Within PBEsol (partly with r2SCAN force constants) + T-matrix and Boltzmann transport, interstitial As in 3C-SiC (F-43m) (charge +5, no free-carrier scattering) (remark: the same calculation in r2SCAN missed its lab check on dopants that give free carriers; the defect's scattering is probably a little low; may not be converged in the phonon mesh; rough, as it's largely extrapolated to long waves) is found to have a lattice thermal conductivity κ$_{L}$ (300 K, 1e21 defects/cm³) of 55.6 W/(m K).
Within r2SCAN on r2SCAN+rVV10 geometries, a C atom (in CF2O; bonded to 2 F and O, and to O of the surface) of reacted COF2 (turned into CHF2O2 (with OH from the slab, on Si)) on SiO$_{2}$(101) (α-cristobalite, single SiOH: 4.9 nm⁻²) (coverage 0.61 per nm²) (remark: other products may be lower) is found to have a Bader effective charge of carbon in the ground state of 2.46 e, a Bader charge of C with the core hole (hole charge included) of 1.25 e and a Bader electrons gained by the adsorbate upon core-hole creation (overestimates the charge transfer) of 0.74.